First-principles data

Calculations on the V_Ti–F complex in TaTiN2 (space group I4_1/amd) (F next to 6 N and 2 Ta and 1 Ti) with PBEsol on rescaled r2SCAN geometries (remark: not checked against measurements; the real crystal is probably full of vacancies, unlike this ideal one) yield an E_b of interstitial F to the vacancy (no ZPE, E_b > 0 for attraction) of 1.96 eV and a vacancy trap binding energy for the fluorine interstitial (attraction positive, r2SCAN ZPVE included) of 1.96 eV.
Calculations on the gallium-titanium pair (Ga_Al–Ti_Al) in 2H-AlN (charge +1) with r²SCAN (remark: such values missed their lab check) yield an initial-state N 1s core-level binding energy shift relative to the pristine crystal for an atom 1.2 Å from the defect center of 1.27 eV, an initial-state N 1s core-level binding energy shift relative to the pristine crystal for an atom 2.1 Å from the defect center of 1.03 eV, an initial-state contribution to the N 1s XPS binding-energy shift from the pristine crystal, averaged over 2 atoms 2.5 Å from the defect centre of 0.67 eV, an initial-state contribution to the N 1s XPS binding-energy shift from the pristine crystal, averaged over 2 atoms 3.0 Å from the defect centre of 1.02 eV, an initial-state N 1s core-level binding energy shift relative to the pristine crystal for an atom 3.3 Å from the defect center of 0.64 eV and an initial-state N 1s core-level binding energy shift relative to the pristine crystal for an atom 4.4 Å from the defect center of 0.64 eV.